DFT results

At the scalar-relativistic r2SCAN level, an isolated neutral Fe–Pb atom pair (lowest-energy state found, separate α and β spatial orbitals) shows a net unpaired electron count at an internuclear distance of 0.35 Å of 2, a net unpaired electron count at an internuclear distance of 0.4 Å of 2, a net unpaired electron count at an internuclear distance of 0.45 Å of 0.00, a net unpaired electron count at an internuclear distance of 0.5 Å of 0.00, a net unpaired electron count at an internuclear distance of 0.6 Å of 0.00 and a net unpaired electron count at an internuclear distance of 0.7 Å of 0.00.